Calculated properties

[BEEF-vdW] NiTe [R-3m]: D(E) averaged from about 0.2 eV below to about 0.2 eV above E_F = 0.763 states/eV per atom, average electron speed at the Fermi level = 4.510 10⁵ m/s